Relaxed structures from a DFT study of Hf on Al's site next to Ti on Al's site in AlN (P63mc)

They can include metastable forms and reference structures, such as a clean host or a free molecule. Learned potentials proposed many of the starting structures, and made any amorphous part.

A periodic cell (Al148HfN150Ti, charge +1, net moment 1 μB), relaxed in DD-r2SCAN (23.6% exact exchange):
300
Lattice="15.468 0 0 -7.734 13.3956 0 0 0 14.8518" pbc="T T T"
Al 0 1.786 0.001
Al 3.091 1.786 0.001
Al 6.186 1.781 0.003
Al 9.28 1.781 0.002
Al 12.374 1.784 0.002
Al -1.545 4.463 0.002
Al 1.545 4.464 0.001
Al 4.635 4.463 0.005
Al 7.731 4.464 0.022
Al 10.829 4.46 0.013
Al -3.091 7.146 0.012
Al 0 7.146 0.001
Al 3.088 7.147 0.003
Al 6.184 7.144 0.022
Al 9.276 7.142 0.021
Al -4.638 9.826 0.012
Al -1.546 9.824 0.001
Al 1.544 9.824 0.001
Al 4.635 9.826 0.002
Al 7.73 9.828 0.013
Al -6.188 12.505 0.002
Al -3.093 12.502 0.001
Al -0.001 12.5 0.001
Al 3.091 12.502 0.001
Al 6.184 12.504 0.002
N 0 1.787 1.89
N 3.093 1.787 1.89
N 6.187 1.783 1.891
N 9.28 1.782 1.889
N 12.374 1.785 1.89
N -1.545 4.464 1.89
N 1.546 4.465 1.89
N 4.637 4.464 1.892
N 7.734 4.472 1.921
N 10.83 4.465 1.9
N -3.094 7.144 1.899
N -0.001 7.146 1.889
N 3.091 7.147 1.891
N 6.193 7.141 1.921
N 9.275 7.142 1.92
N -4.641 9.824 1.899
N -1.547 9.824 1.89
N 1.545 9.824 1.891
N 4.636 9.826 1.889
N 7.735 9.826 1.9
N -6.188 12.505 1.89
N -3.093 12.502 1.889
N -0.001 12.502 1.891
N 3.092 12.502 1.889
N 6.186 12.503 1.89
Al 1.546 0.895 2.475
Al 4.638 0.892 2.472
Al 7.734 0.89 2.475
Al 10.829 0.89 2.473
Al 13.922 0.894 2.473
Al 0.001 3.571 2.475
Al 3.09 3.571 2.476
Al 6.178 3.565 2.472
Al 9.287 3.562 2.472
Al 12.38 3.568 2.475
Al -1.542 6.249 2.472
Al 4.629 6.247 2.472
Al 10.832 6.249 2.485
Al 1.544 6.251 2.472
Al 7.735 6.252 2.52
Al -3.09 8.933 2.475
Al 0 8.931 2.474
Al 3.09 8.933 2.475
Al 6.182 8.942 2.472
Al 9.281 8.936 2.485
Al -4.64 11.616 2.472
Al -1.547 11.61 2.474
Al 1.546 11.609 2.475
Al 4.638 11.613 2.473
Al 7.733 11.618 2.475
N 1.547 0.896 4.365
N 4.637 0.892 4.361
N 7.735 0.891 4.366
N 10.831 0.89 4.362
N 13.924 0.895 4.363
N 0.003 3.571 4.365
N 3.093 3.572 4.367
N 6.175 3.561 4.359
N 9.293 3.557 4.356
N 12.382 3.568 4.364
N -1.538 6.247 4.36
N 1.544 6.249 4.361
N 4.625 6.247 4.359
N 10.838 6.248 4.382
N -3.089 8.934 4.364
N 0 8.931 4.364
N 3.092 8.933 4.366
N 6.179 8.949 4.356
N 9.283 8.941 4.382
N -4.64 11.62 4.36
N -1.547 11.61 4.364
N 1.547 11.61 4.365
N 4.639 11.615 4.362
N 7.734 11.619 4.364
N 7.736 6.253 4.472
Al 0.001 1.787 4.947
Al 3.093 1.786 4.948
Al 6.182 1.773 4.947
Al 9.286 1.771 4.95
Al 12.377 1.781 4.946
Al 7.735 4.408 4.923
Al 10.835 4.449 4.938
Al -1.541 4.463 4.947
Al 1.546 4.466 4.948
Al 4.636 4.463 4.947
Al -3.07 7.149 4.938
Al 0.004 7.146 4.945
Al 3.08 7.147 4.947
Al 6.138 7.175 4.923
Al -4.625 9.842 4.938
Al -1.541 9.827 4.949
Al 1.544 9.826 4.95
Al 7.724 9.839 4.938
Al -6.186 12.509 4.947
Al -3.091 12.506 4.945
Al 0 12.5 4.95
Al 3.092 12.502 4.949
Al 6.184 12.508 4.946
Al 9.321 7.168 4.974
Al 4.629 9.837 4.95
N 0.001 1.787 6.839
N 3.095 1.788 6.841
N 6.178 1.758 6.836
N 9.293 1.756 6.842
N 12.377 1.779 6.838
N 7.746 4.317 6.809
N 10.836 4.444 6.83
N -1.541 4.463 6.84
N 1.548 4.466 6.841
N 4.647 4.469 6.843
N 0.006 7.148 6.835
N -3.047 7.152 6.825
N 3.064 7.151 6.836
N 6.065 7.229 6.809
N -1.541 9.827 6.842
N 1.542 9.827 6.841
N 7.719 9.842 6.83
N -4.61 9.861 6.825
N 4.62 9.85 6.842
N -6.186 12.509 6.84
N -3.088 12.507 6.835
N 0 12.498 6.841
N 3.09 12.501 6.84
N 6.182 12.509 6.838
N 9.397 7.212 6.894
Ti 7.654 6.206 7.24
Al 1.547 0.9 7.424
Al 4.634 0.886 7.426
Al 7.734 0.882 7.424
Al 10.837 0.88 7.427
Al 13.924 0.895 7.423
Al 6.163 3.522 7.43
Al 9.31 3.523 7.431
Al 0.005 3.569 7.424
Al 3.09 3.571 7.425
Al 12.391 3.556 7.42
Al -1.519 6.248 7.422
Al 10.915 6.226 7.37
Al 1.537 6.251 7.426
Al 4.585 6.256 7.43
Al -3.084 8.937 7.414
Al 0.002 8.931 7.423
Al 3.084 8.936 7.424
Al 6.159 8.981 7.431
Al 9.302 9.019 7.37
Al -4.63 11.636 7.422
Al -1.546 11.611 7.423
Al 1.545 11.609 7.424
Al 4.633 11.625 7.427
Al 7.728 11.633 7.42
N 1.546 0.9 9.315
N 4.634 0.891 9.317
N 7.732 0.889 9.319
N 10.829 0.89 9.321
N 13.924 0.895 9.315
N 6.158 3.535 9.316
N 12.398 3.543 9.313
N 0.005 3.569 9.315
N 3.088 3.569 9.316
N 9.282 3.569 9.325
N -1.514 6.243 9.314
N 1.541 6.248 9.317
N 4.593 6.246 9.316
N 7.577 6.161 9.319
N 10.963 6.164 9.268
N -3.103 8.925 9.315
N -0.002 8.929 9.317
N 3.089 8.931 9.319
N 6.185 8.934 9.325
N 9.273 9.092 9.268
N -4.632 11.643 9.314
N -1.549 11.609 9.317
N 1.545 11.609 9.317
N 4.638 11.614 9.321
N 7.72 11.645 9.313
Hf 9.268 7.138 9.777
Al 0.001 1.787 9.902
Al 3.091 1.786 9.902
Al 6.177 1.763 9.91
Al 9.28 1.77 9.908
Al 12.382 1.769 9.906
Al 7.69 4.393 9.916
Al 10.864 4.399 9.91
Al -1.534 4.457 9.901
Al 1.545 4.464 9.902
Al 4.626 4.457 9.905
Al -3.026 7.141 9.906
Al 0.013 7.146 9.906
Al 3.068 7.148 9.91
Al 6.102 7.143 9.916
Al -1.543 9.826 9.9
Al 1.543 9.826 9.902
Al 4.626 9.832 9.908
Al -4.61 9.885 9.906
Al 7.695 9.889 9.91
Al -6.189 12.519 9.901
Al -3.086 12.514 9.906
Al 0 12.498 9.902
Al 3.089 12.5 9.905
Al 6.176 12.518 9.906
N -0.002 1.786 11.792
N 3.093 1.786 11.793
N 6.185 1.781 11.799
N 9.279 1.784 11.797
N 12.373 1.783 11.795
N -1.548 4.464 11.793
N 1.545 4.465 11.793
N 4.64 4.465 11.797
N 7.729 4.455 11.802
N 10.827 4.462 11.796
N -3.095 7.141 11.792
N -0.001 7.145 11.796
N 3.088 7.146 11.799
N 6.176 7.146 11.802
N 9.277 7.143 11.833
N -4.644 9.825 11.792
N -1.551 9.821 11.79
N 1.543 9.824 11.792
N 4.638 9.824 11.797
N 7.731 9.826 11.796
N -6.189 12.502 11.793
N -3.094 12.502 11.796
N -0.002 12.5 11.792
N 3.091 12.501 11.794
N 6.184 12.504 11.795
Al 1.545 0.895 12.378
Al 4.636 0.891 12.382
Al 7.732 0.888 12.381
Al 10.827 0.889 12.381
Al 13.922 0.894 12.382
Al 0.001 3.57 12.378
Al 3.09 3.57 12.379
Al 6.178 3.563 12.391
Al 9.278 3.565 12.39
Al 12.381 3.565 12.385
Al -1.541 6.247 12.383
Al 1.543 6.249 12.382
Al 4.627 6.249 12.391
Al 7.702 6.234 12.405
Al 10.849 6.236 12.409
Al -3.093 8.932 12.382
Al -0.001 8.931 12.379
Al 3.088 8.932 12.381
Al 6.179 8.933 12.39
Al 9.278 8.958 12.409
Al -4.641 11.618 12.383
Al -1.547 11.609 12.379
Al 1.544 11.609 12.379
Al 4.637 11.612 12.381
Al 7.73 11.619 12.385
N 1.546 0.893 14.267
N 4.638 0.892 14.27
N 7.733 0.891 14.269
N 10.827 0.893 14.269
N 13.921 0.893 14.269
N -0.001 3.572 14.267
N 3.092 3.572 14.268
N 6.187 3.572 14.28
N 9.278 3.574 14.28
N 12.373 3.572 14.271
N 7.729 6.249 14.285
N -1.55 6.251 14.27
N 1.545 6.25 14.27
N 4.64 6.252 14.28
N 10.826 6.251 14.285
N -3.097 8.929 14.27
N -0.002 8.931 14.267
N 3.091 8.931 14.269
N 6.187 8.928 14.28
N 9.279 8.93 14.285
N -4.643 11.608 14.27
N -1.548 11.608 14.267
N 1.545 11.609 14.268
N 4.639 11.61 14.269
N 7.733 11.609 14.271

A periodic cell (Al148HfN150Ti, net moment 2 μB), relaxed in DD-r2SCAN (23.6% exact exchange):
300
Lattice="15.468 0 0 -7.734 13.3956 0 0 0 14.8518" pbc="T T T"
Al -0.033 1.798 0.004
Al 9.344 1.794 0.006
Al 12.386 1.793 0.005
Al 2.983 1.864 0.003
Al -1.557 4.472 0.001
Al 1.524 4.49 0.004
Al 10.825 4.47 0.001
Al -3.098 7.141 0.001
Al 0.002 7.13 0.004
Al 3.09 7.147 0.001
Al 9.275 7.137 0.003
Al -4.668 9.79 0.002
Al -1.51 9.759 0
Al 1.563 9.809 0.001
Al 4.643 9.82 -0.001
Al 0.068 12.487 -0.001
Al 3.113 12.502 0.001
Al 6.175 12.505 0.001
N -0.004 1.79 1.897
N 3.089 1.788 1.895
N 9.294 1.784 1.9
N 12.38 1.79 1.896
N -1.551 4.469 1.893
N 1.54 4.468 1.896
N 4.637 4.465 1.896
N 7.739 4.47 1.893
N 10.828 4.468 1.893
N -3.095 7.148 1.892
N -0.003 7.142 1.895
N 3.091 7.143 1.894
N 6.187 7.143 1.891
N 9.281 7.145 1.894
N -4.644 9.823 1.894
N -1.543 9.823 1.892
N 1.55 9.816 1.895
N 4.642 9.822 1.892
N 7.734 9.824 1.892
N -6.19 12.504 1.893
N 0.014 12.489 1.902
N 3.101 12.503 1.895
N 6.187 12.505 1.894
N 6.207 1.785 2.008
N -3.098 12.491 1.998
Al 1.542 0.896 2.484
Al 4.652 0.92 2.525
Al 7.75 0.886 2.505
Al 10.836 0.892 2.482
Al 13.92 0.894 2.481
Al -0.005 3.576 2.479
Al 3.092 3.58 2.482
Al 6.194 3.577 2.482
Al 9.279 3.572 2.477
Al 12.372 3.575 2.478
Al 4.64 6.25 2.475
Al -1.55 6.252 2.478
Al 1.546 6.253 2.48
Al 7.733 6.25 2.476
Al 10.826 6.251 2.477
Al -3.094 8.931 2.481
Al 0.007 8.925 2.482
Al 3.098 8.926 2.477
Al 6.187 8.927 2.474
Al 9.275 8.926 2.48
Al -4.669 11.594 2.515
Al -1.513 11.596 2.524
Al 1.562 11.602 2.483
Al 4.644 11.607 2.478
Al 7.728 11.608 2.479
N 1.544 0.892 4.375
N 4.629 0.896 4.406
N 7.749 0.883 4.395
N 10.834 0.892 4.372
N 13.921 0.892 4.369
N -0.003 3.574 4.368
N 3.091 3.573 4.373
N 6.188 3.585 4.382
N 9.281 3.572 4.37
N 12.374 3.574 4.368
N -1.549 6.253 4.368
N 1.546 6.253 4.368
N 4.639 6.254 4.367
N 7.735 6.254 4.368
N 10.828 6.253 4.367
N -3.094 8.933 4.372
N 0 8.93 4.371
N 3.096 8.929 4.367
N 6.188 8.93 4.366
N 9.281 8.931 4.37
N -4.65 11.604 4.392
N -1.538 11.605 4.398
N 1.553 11.605 4.374
N 4.644 11.607 4.368
N 7.733 11.609 4.369
Al 6.193 1.791 4.947
Al 1.543 4.468 4.95
Al 6.187 7.144 4.949
Al -0.004 1.789 4.951
Al 3.087 1.79 4.969
Al 9.289 1.788 4.959
Al 12.376 1.788 4.952
Al -1.549 4.467 4.952
Al 4.642 4.469 4.953
Al 7.735 4.469 4.955
Al 10.827 4.466 4.951
Al -3.095 7.144 4.952
Al -0.001 7.143 4.952
Al 3.095 7.144 4.951
Al 9.28 7.143 4.952
Al -4.644 9.818 4.965
Al -1.545 9.817 4.967
Al 1.551 9.82 4.953
Al 4.642 9.822 4.951
Al 7.732 9.822 4.952
Al -6.194 12.503 4.964
Al -3.096 12.502 4.964
Al 0.012 12.499 4.973
Al 3.099 12.502 4.953
Al 6.186 12.502 4.952
N -0.005 1.789 6.838
N 6.188 1.786 6.847
N 9.286 1.788 6.847
N 12.376 1.788 6.841
N -1.549 4.467 6.841
N 1.541 4.468 6.837
N 4.64 4.468 6.843
N 7.736 4.467 6.845
N 10.829 4.467 6.84
N -3.095 7.144 6.841
N -0.002 7.143 6.84
N 3.093 7.144 6.84
N 6.187 7.145 6.84
N 9.281 7.145 6.842
N 1.549 9.82 6.841
N 4.642 9.823 6.841
N 7.733 9.823 6.842
N 3.098 12.502 6.841
N 6.187 12.503 6.842
N 3.09 1.787 6.858
N -4.642 9.822 6.853
N -1.547 9.82 6.853
N -6.19 12.501 6.851
N -3.094 12.501 6.857
N 0.004 12.499 6.86
Al 1.537 0.894 7.422
Al 4.643 0.895 7.433
Al 7.737 0.898 7.425
Al 10.832 0.892 7.425
Al 13.919 0.894 7.425
Al -0.003 3.575 7.423
Al 3.09 3.581 7.419
Al 6.187 3.573 7.424
Al 9.283 3.575 7.425
Al 12.373 3.574 7.425
Al -1.548 6.251 7.425
Al 1.546 6.252 7.423
Al 4.641 6.253 7.425
Al 7.733 6.252 7.425
Al 10.826 6.251 7.426
Al -3.095 8.926 7.428
Al 0.005 8.927 7.425
Al 3.096 8.928 7.426
Al 6.187 8.929 7.427
Al 9.277 8.928 7.428
Al -4.642 11.61 7.435
Al -1.547 11.607 7.434
Al 1.556 11.605 7.425
Al 4.642 11.608 7.426
Al 7.73 11.607 7.428
N 1.532 0.893 9.304
N 4.64 0.893 9.339
N 7.738 0.897 9.316
N 10.833 0.89 9.311
N 13.918 0.893 9.313
N -0.005 3.575 9.312
N 3.087 3.585 9.3
N 6.186 3.572 9.317
N 9.283 3.576 9.311
N 12.372 3.574 9.315
N -1.549 6.252 9.315
N 1.546 6.254 9.311
N 4.64 6.254 9.313
N 7.732 6.253 9.314
N 10.826 6.252 9.316
N -3.097 8.925 9.314
N 0.006 8.927 9.312
N 3.097 8.929 9.315
N 6.187 8.929 9.317
N 9.277 8.929 9.316
N -4.641 11.611 9.332
N -1.547 11.606 9.328
N 1.558 11.603 9.31
N 4.643 11.607 9.315
N 7.73 11.607 9.316
Al -0.009 1.79 9.897
Al 3.07 1.802 9.866
Al 6.198 1.792 9.908
Al 9.291 1.791 9.891
Al 12.374 1.788 9.899
Al -1.55 4.467 9.9
Al 1.541 4.47 9.896
Al 4.635 4.468 9.893
Al 7.736 4.467 9.897
Al 10.826 4.466 9.901
Al -3.096 7.141 9.902
Al 0 7.142 9.898
Al 3.094 7.143 9.899
Al 6.186 7.143 9.902
Al 9.278 7.142 9.9
Al -4.644 9.815 9.895
Al -1.544 9.808 9.886
Al 1.552 9.82 9.899
Al 4.641 9.822 9.901
Al 7.731 9.822 9.902
Al -6.198 12.509 9.893
Al -3.092 12.498 9.912
Al 0.016 12.501 9.879
Al 3.099 12.502 9.9
Al 6.185 12.504 9.9
N 3.044 1.816 11.735
N -0.015 1.794 11.786
N 6.202 1.786 11.816
N 9.302 1.794 11.772
N 12.377 1.791 11.787
N -1.554 4.469 11.79
N 1.532 4.474 11.784
N 4.627 4.468 11.777
N 7.741 4.468 11.78
N 10.827 4.468 11.791
N -3.097 7.143 11.792
N -0.003 7.139 11.786
N 3.091 7.144 11.788
N 6.185 7.142 11.792
N 9.279 7.142 11.789
N -4.644 9.811 11.783
N -1.542 9.796 11.77
N 1.551 9.818 11.79
N 4.642 9.822 11.792
N 7.733 9.824 11.793
N -6.202 12.513 11.782
N -3.087 12.492 11.837
N 0.028 12.493 11.757
N 3.102 12.504 11.79
N 6.184 12.506 11.789
Al 4.59 0.941 12.283
Al -4.678 11.593 12.343
Al -1.492 11.578 12.312
Al 1.528 0.905 12.368
Al 7.778 0.876 12.352
Al 10.838 0.895 12.377
Al 13.915 0.896 12.375
Al -0.009 3.578 12.374
Al 3.078 3.587 12.368
Al 6.184 3.599 12.38
Al 9.28 3.573 12.375
Al 12.371 3.574 12.375
Al 4.636 6.25 12.379
Al 7.733 6.248 12.378
Al -1.549 6.252 12.374
Al 1.544 6.254 12.374
Al 10.824 6.25 12.376
Al -3.094 8.926 12.37
Al 0.01 8.918 12.371
Al 3.098 8.926 12.377
Al 6.186 8.926 12.378
Al 9.274 8.922 12.375
Al 1.565 11.602 12.379
Al 4.643 11.608 12.377
Al 7.723 11.61 12.375
N 4.405 1.027 14.114
N 7.921 0.826 14.216
N 6.172 3.68 14.233
N -1.391 11.494 14.191
N -4.752 11.555 14.23
N 1.488 0.901 14.265
N 10.872 0.892 14.267
N 13.914 0.893 14.267
N -0.015 3.582 14.269
N 3.054 3.625 14.261
N 9.284 3.578 14.268
N 12.372 3.577 14.269
N -1.551 6.255 14.268
N 1.541 6.26 14.265
N 4.627 6.271 14.267
N 7.739 6.262 14.267
N 10.827 6.255 14.268
N -3.095 8.933 14.268
N 0.025 8.896 14.264
N 3.102 8.925 14.267
N 6.186 8.927 14.267
N 9.266 8.914 14.266
N 1.596 11.58 14.268
N 4.647 11.603 14.267
N 7.706 11.605 14.266
Ti 6.203 1.654 14.785
Al 4.633 4.483 14.848
Al 7.723 4.474 14.849
Al 6.184 7.14 14.849
Al -6.241 12.51 14.849
Hf -3.019 12.559 14.796
Al 7.726 9.819 14.85

A periodic cell (Al148HfN150Ti, charge -1, net moment 3 μB), relaxed in DD-r2SCAN (23.6% exact exchange):
300
Lattice="15.468 0 0 -7.734 13.3956 0 0 0 14.8518" pbc="T T T"
Ti 6.164 1.581 0.008
Al -0.036 1.797 0.005
Al 12.385 1.793 0.005
Al -1.556 4.472 0.002
Al 1.527 4.488 0.004
Al 7.722 4.463 0
Al 10.825 4.469 0.002
Al -3.098 7.142 0.002
Al 0.003 7.13 0.005
Al 3.092 7.145 0.001
Al 9.277 7.138 0.004
Al -4.661 9.804 0.002
Al 1.555 9.817 0.002
Al 4.641 9.821 0
Al 7.729 9.82 -0.001
Al 0.028 12.533 0.009
Al 6.175 12.505 0.001
N -0.007 1.79 1.898
N 3.085 1.787 1.889
N 9.291 1.784 1.894
N 12.379 1.791 1.898
N -1.551 4.469 1.894
N 1.54 4.468 1.898
N 4.634 4.473 1.899
N 7.741 4.477 1.9
N 10.828 4.467 1.895
N -3.094 7.146 1.895
N -0.002 7.139 1.898
N 3.09 7.144 1.895
N 6.187 7.146 1.894
N 9.283 7.146 1.896
N -4.646 9.816 1.897
N -1.541 9.818 1.895
N 1.553 9.812 1.899
N 4.642 9.822 1.894
N 7.734 9.824 1.894
N -6.192 12.502 1.895
N 0.024 12.479 1.927
N 3.104 12.502 1.896
N 6.186 12.505 1.894
N -3.103 12.472 2.047
N 6.202 1.816 2.114
Al 1.544 0.894 2.48
Al 4.658 0.914 2.517
Al 7.735 0.885 2.495
Al 10.829 0.893 2.477
Al 13.918 0.894 2.48
Al -0.004 3.575 2.478
Al 3.097 3.574 2.477
Al 6.191 3.593 2.501
Al 9.275 3.568 2.474
Al 12.371 3.574 2.477
Al -1.549 6.252 2.479
Al 1.548 6.251 2.48
Al 4.639 6.252 2.474
Al 7.735 6.252 2.476
Al 10.826 6.251 2.477
Al -3.094 8.932 2.48
Al 0.007 8.925 2.481
Al 3.098 8.926 2.477
Al 6.187 8.928 2.475
Al 9.277 8.925 2.48
Al -4.668 11.589 2.517
Al -1.513 11.597 2.531
Al 1.564 11.599 2.484
Al 4.643 11.608 2.476
Al 7.729 11.609 2.477
N 1.54 0.892 4.373
N 4.617 0.893 4.413
N 7.76 0.878 4.402
N 10.836 0.892 4.369
N 13.92 0.891 4.369
N -0.004 3.574 4.368
N 3.09 3.574 4.372
N 6.189 3.606 4.402
N 9.282 3.573 4.37
N 12.375 3.574 4.368
N -1.548 6.252 4.369
N 1.547 6.253 4.369
N 4.638 6.259 4.368
N 7.737 6.259 4.37
N 10.828 6.253 4.368
N -3.094 8.931 4.373
N 0.002 8.926 4.372
N 3.098 8.928 4.369
N 6.188 8.931 4.368
N 9.279 8.929 4.371
N -4.659 11.596 4.399
N -1.534 11.598 4.408
N 1.561 11.599 4.379
N 4.645 11.606 4.368
N 7.73 11.608 4.369
Al -0.005 1.788 4.948
Al 6.192 1.792 4.913
Al 1.544 4.467 4.948
Al 10.827 4.466 4.949
Al 3.086 1.789 4.966
Al 9.289 1.786 4.956
Al 12.376 1.787 4.95
Al -1.549 4.466 4.952
Al 4.639 4.474 4.956
Al 7.738 4.474 4.958
Al -3.095 7.143 4.952
Al 0 7.141 4.952
Al 3.095 7.145 4.952
Al 6.187 7.145 4.951
Al 9.28 7.144 4.953
Al -4.645 9.815 4.965
Al -1.544 9.814 4.966
Al 1.553 9.818 4.953
Al 4.642 9.822 4.952
Al 7.732 9.823 4.953
Al -6.196 12.502 4.962
Al -3.099 12.499 4.951
Al 0.017 12.498 4.967
Al 3.1 12.502 4.951
Al 6.186 12.502 4.952
N -0.007 1.79 6.836
N 6.188 1.788 6.829
N 9.291 1.791 6.845
N 12.377 1.789 6.839
N -1.549 4.467 6.841
N 1.54 4.469 6.835
N 4.636 4.473 6.843
N 7.74 4.472 6.846
N 10.831 4.469 6.839
N -3.095 7.142 6.841
N -0.001 7.142 6.841
N 3.093 7.145 6.843
N 6.187 7.146 6.842
N 9.281 7.145 6.844
N 1.55 9.817 6.841
N 4.642 9.823 6.843
N 7.733 9.823 6.844
N -6.193 12.501 6.848
N -3.096 12.497 6.848
N 3.1 12.502 6.839
N 6.187 12.502 6.842
N 3.085 1.79 6.855
N -4.643 9.818 6.852
N -1.546 9.814 6.852
N 0.007 12.496 6.855
Al 1.536 0.893 7.418
Al 4.645 0.894 7.415
Al 7.735 0.898 7.409
Al 10.832 0.892 7.422
Al 13.919 0.894 7.424
Al -0.003 3.574 7.423
Al 3.09 3.583 7.417
Al 6.187 3.572 7.411
Al 9.283 3.577 7.422
Al 12.373 3.573 7.425
Al -1.548 6.251 7.426
Al 1.547 6.252 7.425
Al 4.641 6.253 7.429
Al 7.733 6.252 7.429
Al 10.827 6.251 7.427
Al -3.096 8.925 7.429
Al 0.005 8.926 7.426
Al 3.096 8.929 7.429
Al 6.187 8.929 7.429
Al 9.277 8.928 7.431
Al -4.642 11.609 7.427
Al -1.547 11.606 7.422
Al 1.556 11.605 7.422
Al 4.642 11.609 7.428
Al 7.73 11.608 7.43
N 1.528 0.89 9.296
N 4.639 0.893 9.319
N 7.739 0.897 9.299
N 10.835 0.889 9.306
N 13.918 0.892 9.312
N -0.004 3.575 9.311
N 3.087 3.59 9.294
N 6.186 3.575 9.303
N 9.283 3.58 9.305
N 12.373 3.574 9.314
N -1.549 6.252 9.316
N 1.546 6.254 9.313
N 4.641 6.255 9.317
N 7.732 6.254 9.317
N 10.826 6.252 9.316
N -3.098 8.925 9.313
N 0.008 8.926 9.311
N 3.097 8.929 9.318
N 6.187 8.929 9.32
N 9.276 8.929 9.319
N -4.644 11.609 9.321
N -1.547 11.603 9.312
N 1.56 11.602 9.304
N 4.642 11.607 9.317
N 7.729 11.607 9.318
Al -0.007 1.789 9.898
Al 3.07 1.801 9.851
Al 6.197 1.792 9.893
Al 9.29 1.792 9.88
Al 12.373 1.787 9.9
Al -1.55 4.466 9.901
Al 1.543 4.469 9.898
Al 4.639 4.464 9.896
Al 7.732 4.464 9.898
Al 10.825 4.466 9.902
Al -3.096 7.142 9.904
Al 0.001 7.143 9.9
Al 3.094 7.143 9.904
Al 6.186 7.142 9.907
Al 9.278 7.142 9.904
Al -4.643 9.819 9.898
Al -1.544 9.811 9.884
Al 1.55 9.824 9.904
Al 4.641 9.823 9.905
Al 7.732 9.823 9.906
Al -6.194 12.508 9.895
Al -3.091 12.496 9.898
Al 0.013 12.502 9.87
Al 3.095 12.503 9.903
Al 6.185 12.504 9.903
N 3.035 1.82 11.708
N 0.024 12.492 11.739
N -0.016 1.794 11.784
N 6.2 1.787 11.783
N 9.308 1.801 11.751
N 12.377 1.791 11.786
N -1.553 4.469 11.79
N 1.533 4.475 11.784
N 4.632 4.464 11.78
N 7.738 4.466 11.781
N 10.829 4.47 11.791
N -3.096 7.143 11.793
N -0.001 7.139 11.787
N 3.092 7.144 11.792
N 6.186 7.142 11.795
N 9.279 7.142 11.792
N -4.643 9.814 11.785
N -1.542 9.794 11.763
N 1.55 9.821 11.792
N 4.641 9.823 11.794
N 7.733 9.824 11.796
N -6.198 12.512 11.782
N -3.085 12.486 11.805
N 3.097 12.504 11.792
N 6.184 12.505 11.791
Al 4.59 0.937 12.262
Al 7.774 0.882 12.344
Al -1.496 11.583 12.313
Al 1.535 0.906 12.368
Al 10.83 0.898 12.377
Al 13.915 0.896 12.377
Al -0.007 3.577 12.375
Al 3.082 3.579 12.367
Al 6.186 3.577 12.402
Al 9.279 3.57 12.374
Al 12.37 3.573 12.376
Al 4.638 6.244 12.383
Al 7.733 6.243 12.383
Al -1.549 6.252 12.376
Al 1.545 6.253 12.377
Al 10.825 6.251 12.379
Al -3.092 8.93 12.372
Al 0.007 8.921 12.375
Al 3.095 8.928 12.381
Al 6.186 8.927 12.382
Al 9.277 8.925 12.38
Al -4.663 11.601 12.362
Al 1.551 11.611 12.391
Al 4.639 11.61 12.381
Al 7.728 11.612 12.379
N 4.341 1.011 14.049
N 7.965 0.825 14.163
N 6.185 3.667 14.25
N -1.389 11.472 14.176
N -4.741 11.557 14.24
N 1.471 0.902 14.263
N 10.881 0.895 14.266
N 13.911 0.894 14.267
N -0.015 3.583 14.27
N 3.053 3.626 14.261
N 9.292 3.582 14.267
N 12.374 3.579 14.269
N -1.551 6.254 14.269
N 1.541 6.259 14.267
N 4.63 6.267 14.27
N 7.742 6.262 14.271
N 10.829 6.254 14.27
N -3.095 8.927 14.27
N 0.026 8.89 14.266
N 3.1 8.925 14.27
N 6.186 8.927 14.271
N 9.269 8.915 14.269
N 1.581 11.585 14.278
N 4.644 11.604 14.269
N 7.706 11.605 14.268
Al 9.334 1.788 14.844
Al 2.98 1.856 14.843
Al 4.644 4.468 14.847
Al 6.186 7.137 14.85
Al -6.226 12.508 14.847
Hf -2.971 12.608 14.827
Al -1.511 9.763 14.85
Al 3.099 12.505 14.85
